- amorphous 2:1:1 indium-gallium-zinc oxide, In atom (neighbours O at 2.13, 2.19, 2.20, 2.23 and 2.25 Å; H at 1.79 Å; nearest metal In at 2.93 Å; 1.79 Å from the defect) at an O vacancy holding two H (charge 0; as two H on metals; the missing O was bonded to 1 In, 2 Ga and 1 Zn; nearest metals Ga at 1.7 Å, Zn at 1.8 Å, In at 2.2 Å, Ga at 3.1 Å and In at 3.7 Å): r2SCAN meta-GGA (remark: such values missed their lab check, which had only other elements; a learned potential made the glass) ¹¹⁵In NQCC (C_Q) 212 MHz, EFG asymmetry parameter η 0.55
- HZO [Pc], defect pair of magnesium incorporated on the hafnium sublattice and an interstitial hydrogen atom ($\mathrm{Mg_{Hf}}$–$\mathrm{H_{i}}$), total magnetization (μB): 0 for q = +1, 1 for q = 0: r2SCAN meta-GGA (remark: one charge is never the lowest (negative U); one vibration describes it poorly; from an extrapolated curve; such values missed their lab check) electron–phonon coupling strength (Huang–Rhys factor) in charge state +1, from the geometry of charge state 0 30, electron–phonon coupling strength (Huang–Rhys factor) in charge state 0, from the geometry of charge state +1 120